Computed values

With hybrid DFT (HSE06), we obtain for orthorhombic Ca2Ru2O7 [Ima2, orthorhombic] a calculated least direct gap of 1.74 eV.

Calculations on rhombohedral Rb2ZnSnBr6 [R-3, rhombohedral] with hybrid DFT (HSE06) yield a calculated least direct gap of 2.84 eV, a calculated band gap with spin-orbit coupling of 2.08 eV and a calculated least direct gap with spin-orbit coupling of 2.79 eV.

With hybrid DFT (HSE06), we obtain for monoclinic C7H5BF2O3 [P21/c, monoclinic] a calculated least direct gap of 3.55 eV and a calculated band gap with spin-orbit coupling of 3.40 eV.

Calculations on C14H15BrN2O [P-1] with hybrid DFT (HSE06) yield a calculated least direct gap of 4.19 eV and a calculated band gap with spin-orbit coupling of 4.15 eV.

Calculations on cubic Sr2BiInO6 [Pn-3, cubic] with hybrid DFT (HSE06) yield a calculated least direct gap of 2.02 eV, a calculated band gap with spin-orbit coupling of 2.02 eV and a calculated least direct gap with spin-orbit coupling of 2.02 eV.

With hybrid DFT (HSE06), we obtain for trigonal Rb2MnTeO6 [P-31c, trigonal] a calculated least direct gap of 3.89 eV and a calculated band gap with spin-orbit coupling of 3.87 eV.

With hybrid DFT (HSE06), we obtain for triclinic BaAg2ZnF8 [P-1, triclinic] a calculated least direct gap of 2.87 eV.

Calculations on C16H16BrNO [P21] with hybrid DFT (HSE06) yield a calculated least direct gap of 4.38 eV and a calculated band gap with spin-orbit coupling of 4.37 eV.